Calculated properties

With r²SCAN+D3(BJ)+SOC, we obtain for the (11$\bar{2}$0) surface plane of rhombohedral Mo$_2$Ru$_4$CuAl intermetallic [R$\bar{3}$m] (slab thickness = 10.6 Å) a WF of 4.81 eV.